{"compound": "Cs2GeF6", "space_group": "Fm-3m", "method": "PBE", "maximum zone-centre vibrational frequency of the computational cell [cm-1]": 552.2}
{"compound": "AgGaSeS", "space_group": "I212121", "method": "PBEsol", "maximum zone-centre vibrational frequency of the computational cell [cm-1]": 333.2, "ΔH_mix relative to AgGaS2 (I-42d) and AgGaSe2 (I-42d) [meV per atom]": 4.932}
{"compound": "LuYIr6BC3", "space_group": "P-6m2", "method": "SevenNet-l3i5 (machine-learned potential)", "maximum zone-centre vibrational frequency of the computational cell [cm-1]": 697.2}
{"compound": "KPt2Se3", "space_group": "R-3m", "method": "PBEsol", "maximum zone-centre vibrational frequency of the computational cell [cm-1]": 231.2}
{"compound": "SnSi3", "space_group": "P3m1", "method": "GFN1-xTB (tight binding)", "maximum zone-centre vibrational frequency of the computational cell [cm-1]": 448.0, "mixing enthalpy (reference states: Si and Sn, both in space group P63/mmc) [meV per atom]": 83.22}
{"compound": "Ca4Cl5F3", "space_group": "P-43m", "method": "LDA", "maximum zone-centre vibrational frequency of the computational cell [cm-1]": 309.9}
{"compound": "PbZrO3", "space_group": "P4mm", "method": "r2SCAN", "maximum zone-centre vibrational frequency of the computational cell [cm-1]": 806.5}
{"compound": "Cd2SeS", "space_group": "P-4m2", "method": "Stillinger-Weber (force field)", "maximum zone-centre vibrational frequency of the computational cell [cm-1]": 368.1, "ΔH_mix relative to CdS (F-43m) and CdSe (F-43m) [meV per atom]": 5.056}